compound  functional  shortest bond from adsorbate C to surface Ru [Å]  C-C bond length within the adsorbate [Å]  C-O bond length within the adsorbate [Å]
adsorbed CCO on Ru(10-11)  rev-vdW-DF2  2.16  1.34  1.16